formula, symmetry, system, theory, result
InSc6YN8, "C2/m, monoclinic", "+3% biaxial strain in (001), no Poisson relaxation", BLYP, calculated minimum direct band gap 0.517 eV
In5AlGa2PAs7, Pm, -4.5% biaxial strain in the (100) plane, B3PW91, calculated minimum direct band gap 1.059 eV
Cs2TeCl4Br2, I4/mmm, -, OFR2, calculated minimum direct band gap 2.530 eV
C4H7I2NTe2, Cc, -, HSE, calculated minimum direct band gap 2.789 eV; hole effective mass (harmonic mean over directions) 3.466 m_0